DFT results

regular germanium-germanium bond close to the Ge(001)/nitrided GeO₂ interface, z = 0.1 Å into a-GeO₂ (z = 0 at interface 2), bonding neighbors: 3 Ge, 1 O; HSE06 hybrid DFT (remark: one site in one model; a metastable level; not converged with the cell's size; this method missed its lab check); vertical level above valence band of Ge (charge -1 to -2): 0.69 eV; relaxation energy after the vertical transition (charge -1 to -2): 0.20 eV; vertical level above valence band of Ge (charge -2 to -1): 0.36 eV; relaxation energy after the vertical transition (charge -2 to -1): 0.13 eV; mass-weighted displacement ΔQ between the charge states (-1/-2): 3.4 amu^½ Å